When rutile GeO₂ (P42/mnm) with a 2.08% Si fraction on the Ge sublattice (7.5×10²⁰ cm⁻³) (periodic neutral impurities, r2SCAN lattice of the undoped host, spin-orbit coupling neglected) is calculated with TASK on r2SCAN geometries (remark: not checked against measurements), the dopant scattering potential for electrons (rms matrix element times cell volume, between states 0.62 Å⁻¹ apart and 1.07 eV from the band edge) is 45 eV Å³.

When an O atom (bonded to 1 Si at 1.62 Å and 1 Sb at 2.02 Å with an angle of 151°; bonded to the added Sb; at the Si0.75Ge0.25/SiO2 interface at the channel's upper face) at a Si dangling bond (backed by one Ge, one O and one Si) with Sb in place of the Si (charge 0; 0.3 Å into the Si0.75Ge0.25 from the Si0.75Ge0.25/SiO2 interface at the channel's upper face) in a stack of HfO₂/SiO₂ dielectric stack on the (001) surface of Si₀.₇₅Ge₀.₂₅ constrained in plane to the Si lattice constant is calculated with r2SCAN ΔSCF on HSE06 geometries (remark: atoms' shifts narrowly missed their lab check; one small model of the interface; the alloy is an ordered stand-in), the core-level O 1s binding-energy shift (relative to the same atom without the defect) is -0.94 eV.

When a defect pair of a Ga monovacancy and a substitutional Zr impurity at the Ga site (V(Ga)–Zr(Ga)) in beta-Ga₂O₃ (C2/m) (first Ga site 4-coordinate by O, mean 1.84 Å, second Ga site 4-coordinate by O, mean 1.84 Å, spin-only moments 2 μB (charge 0) and 1 μB (charge -1)) is calculated with DD-r2SCAN (remark: it has rearranged away from the named sites; one charge is never the lowest (negative U); the host also self-traps holes; such barriers missed their lab check, and real ones can be far lower), the Marcus capture barrier (hole capture at charge -1) is 0.33 eV.

We ran r2SCAN meta-GGA on a defect pair of interstitial Li and a substitutional Ga dopant (Liᵢ–Ga(Ge)) in Ge (trigonal C_3v center with net charge 0, cell parameters taken from experiment) and found that its bond length Li-Ga (at the defect, 64-site cell, one k-point) is 2.485 Å and its net spin moment is 0 μB.

When Mo(CO)₆ on Si₀.₅Ge₀.₅(100) with mixed Si–Ge dimers, OH on the Si end and H on the Ge end, on alternate sides of the row (undissociated, 0.82 molecules/nm²) is calculated with RPBE-D3//r2SCAN+rVV10 (remark: not checked against measurements; one random arrangement of the alloy), the adsorption energy (negative if bound) is -0.53 eV.

When a Si atom (in SiH2; bonded to 2 H, and to 2 Si and 2 Ti of the surface) of reacted SiH3Cl (split into SiH3 (on Si and Ti) and Cl (on Ti)) on bare C54-phase TiSi₂(001) (adsorbed at an areal density of 0.64/nm²) is calculated with PBEsol ΔSCF on r2SCAN+rVV10 geometries (remark: its lab check passed, but had no case like this; the thin slab distorts; the surface is metastable, as it has a lower form; other products may be lower), the core-level Si 2p3/2 binding energy (from the Fermi level, calibrated to one measured line) is 100.05 eV and the core-level Si 2p3/2 binding-energy shift (relative to the substrate's own line) is 0.90 eV.

We ran r2SCAN meta-GGA on a substitutional C impurity at the O site (C(O)) in ferroelectric orthorhombic HfO₂ (4-coordinate O site, mean O–Hf bond length 2.18 Å, spin-only moments 0 μB (charge +6) and 1 μB (charge +5), charge +5 in a higher-lying local minimum) (remark: it has rearranged away from the named sites; one charge is never the lowest (negative U); an unsure charge correction; a lower structure may be missing; this method missed its lab check) and found that its transition level above valence band (+6/+5) is 3.36 eV and its transition level below conduction band (+6/+5) is 1.58 eV.

When one additional C atom incorporated in an amorphous Mo₂C matrix (single cell, transition state limiting the easiest percolating path, nearest neighbors C 1.41 Å and Mo 2.02, 2.11, 2.22, 2.32, 2.46 Å, ZPE not included) is calculated with PBEsol on rescaled r2SCAN geometries (remark: not checked against measurements; exchange with the host's own atoms wasn't searched, and may be easier; for H in metallic glasses such barriers are mostly above the measured ones; a learned potential made the glass), the activation energy of permeation (per atom, from diamond) is 2.49 eV.

We ran HSE06 on r2SCAN+rVV10 geometries on Pca2₁ Hf₀.₂₅Zr₀.₇₅O₂ with 3.12% Ti on the cation sites (zero stress, single Zr₂₄Hf₇TiO₆₄ SQS, homogeneous polarization switching via Pbcm, O ions crossing the cation planes) and found that its calculated band gap (at the transition state) is 4.79 eV.

When the SiF₃-N(SiH₃)₂ + HF reaction in water (Si–N bond breaking, silicon nitride cluster model) (associative pathway, 6 additional explicit waters, etchant concentration 1 mol/L) is calculated with ωB97M-V/SMD//B3LYP-D4 (remark: this method missed its lab check), the electronic energy of the first intermediate relative to the separated reactants (adduct) is -88.5 kJ/mol, the electronic energy of the second transition state relative to the separated reactants (Si-O forms) is -63.8 kJ/mol, the electronic energy of the second intermediate relative to the separated reactants (adduct) is -81.0 kJ/mol, the electronic energy of the third transition state relative to the separated reactants (2 H transfers) is -59.9 kJ/mol, the electronic energy of the third intermediate relative to the separated reactants (adduct) is -116.7 kJ/mol and the electronic energy of the fourth transition state relative to the separated reactants (H transfer) is -102.9 kJ/mol.

When Pt adatom on Pt(111), 1.5% biaxial tension is calculated with DFT (PBEsol), the distance to the nearest Pt atom (at its lowest site) is 2.52 Å, the height above the clean surface's outermost atom (at its lowest site) is 1.77 Å, the Bader charge (at its lowest site) is -0.05 e, the magnitude of its Hirshfeld spin moment (at its lowest site) is 0.00 μB and the energy in the hcp hollow less that in the fcc hollow is 0.262 eV.

When a substitutional Li impurity at the Hf site (Li(Hf)) in HfC (Fm3̄m) (chemical-potential range limited by precipitation of the pure elements or by vacancies forming spontaneously, without other compounds as competing phases) is calculated with PBEsol on r2SCAN geometries (remark: not checked against measurements), the solution energy (Hf-rich, Li from bulk Li) is 5.53 eV and the solution energy (C-rich, Li from bulk Li) is 4.32 eV.